Simulation summary

Task: estimate the DFT-PBE result for the (11-20) surface of Ge3C [R3m] (5.4 Å film) (remark: doubtful: it includes the strain energy of another functional's geometry).
Answer: surface energy 0.60 J/m²

Q: What does DFT-PBEsol give for HfZrC2 [R-3m]?
A: The volume is 12.5 Å³ per atom.

Task: estimate the HSEsol result for a neutral Al-on-Sc antisite in ScInAl2O6 [R3] (40-atom cell).
Answer: calculated widest gap near the Fermi level 4.851 eV and calculated gap between filled and empty levels 4.851 eV

Task: estimate the vdW-DF-C09 result for the (111) face of cuprite (Cu2O) (film thickness 5.0 Å) (remark: doubtful: it includes the strain energy of another functional's geometry).
Answer: surface energy 1.25 J/m²

Task: estimate the DFT (LDA) result for zinc-blende MgTe.
Answer: lattice constant a 6.382 Å
Experiment gives it a = 6.42 Å (zincblende).

Q: What does DFT-PBE give for Fe2Mn (0001) [P-3m1] (film thickness 9.5 Å) (remark: doubtful)?
A: The density of states within about 0.2 eV of the Fermi level is 1.129 states/eV per atom, the spin polarisation near the Fermi level is -13.02 % and the largest spin moment on one atom is 2.813 μB.

Q: What does PBE+D3(BJ) give for a neutral Sn-on-Zr antisite in ZrSnSe4 [C2/m] (36-atom cell) (remark: doubtful)?
A: The density of states within about 0.4 eV of the Fermi level is 0.250 states/eV per atom.

Q: What does DFT-PBE give for the (110) face of hafnon (HfO4Si) (film thickness 11.6 Å)?
A: The electron affinity is 3.28 eV.

Task: estimate the PBE+D3(BJ) result for an isolated sheet of AgBiP2Se6 [R-3] (1 ML) (remark: doubtful).
Answer: ionization potential 5.64 eV

Q: What does DFT-PBEsol give for a Sb_Si center in Mg2N4SiSn [I-4] (+3% biaxial strain in the (001) plane, 1/4 doping)?
A: The lattice constant a is 4.852 Å, the lattice constant c is 8.740 Å, the mean distance from the doped site to its 4 nearest neighbours is 2.035 Å and the change in volume per atom is 4.045 %.

Task: estimate the HSE06@PBE result for Cl2CsI (11-20) [R-3m] (film thickness 12.0 Å).
Answer: electron affinity 3.18 eV

Q: What does DFT-PBEsol give for the (001) surface of C54 TiGe2 [Fddd] (4.4 Å film)?
A: The work function is 3.99 eV.

Task: estimate the DFT-r2SCAN result for a Zn_Al center in AlCu [R-3m] (substituted fraction x = 1/16).
Answer: density of states within about 0.4 eV of the Fermi level 0.292 states/eV per atom

Q: What does PET-MAD-S 1.6 (machine-learned potential) give for a Sc_Zr center in CSZr2 MAX phase (substituted fraction x = 1/16)?
A: The substitution energy is -0.24 eV.

Q: What does PET-OMat-S (machine-learned potential) give for a C_i^× center in B1 CTa (32-atom simulation cell, C-rich chemical potentials)?
A: The formation energy is 5.50 eV.

Q: What does DFT-r2SCAN give for Mg2Se3Sn [Immm]?
A: The lattice constant a is 3.981 Å, the lattice constant b is 5.770 Å and the lattice constant c is 12.07 Å.